Simulation summary

| Formula | Case | Method | Remark | Quadrupole coupling C_Q of ¹⁷O [MHz] | Field-gradient asymmetry η |
|---|---|---|---|---|---|
| glassy InGaZnO4 | O atom (bonded to 1 In, 1 Ga and 1 Zn at 1.80 to 2.18 Å), defect-free, quenched sample 2 | r2SCAN meta-GGA | such values missed their lab check; a learned potential made the glass | 5.60 | 0.47 |